Computed values

1. RuTi (Pm-3m), C trapped at a vacancy of Ti: RPBE on rescaled r²SCAN geometries (remark: not checked against measurements) log10 of the vacancies per host atom needed to trap half of the C (100 °C) -3.4, log10 of the vacancies per host atom needed to trap half of the C (400 °C) -2.3, log10 of the vacancies per host atom needed to trap half of the C (800 °C) -1.9
2. Ta2N (P-31m), C trapped at a vacancy of Ta: RPBE on rescaled r²SCAN geometries (remark: not checked against measurements; the lowest interstitial has a host atom off its site, which may take a high barrier to reach; in the undisturbed crystal it would dissolve less, bind to vacancies more strongly and perhaps move faster) log10 of the vacancies per host atom needed to trap half of the C (100 °C) -2.8, log10 of the vacancies per host atom needed to trap half of the C (400 °C) -1.6, log10 of the vacancies per host atom needed to trap half of the C (800 °C) -1.1
3. Os (P63/mmc, No. 194), C bound to a monovacancy: RPBE on rescaled r²SCAN geometries (remark: not checked against measurements) log10 of the vacancies per host atom needed to trap half of the C (100 °C) -24.0, log10 of the vacancies per host atom needed to trap half of the C (400 °C) -13.7, log10 of the vacancies per host atom needed to trap half of the C (800 °C) -9.0
4. NiSi (Pnma, No. 62), carbon trapped by the nickel vacancy: RPBE on rescaled r²SCAN geometries (remark: not checked against measurements) log10 of the vacancies per host atom needed to trap half of the C (100 °C) -22.7, log10 of the vacancies per host atom needed to trap half of the C (400 °C) -12.6, log10 of the vacancies per host atom needed to trap half of the C (800 °C) -7.9
5. VSi2 (P6222, No. 180), one C atom captured by the V monovacancy: RPBE on rescaled r²SCAN geometries (remark: not checked against measurements) log10 of the vacancies per host atom needed to trap half of the C (100 °C) -12.1, log10 of the vacancies per host atom needed to trap half of the C (400 °C) -7.1, log10 of the vacancies per host atom needed to trap half of the C (800 °C) -4.9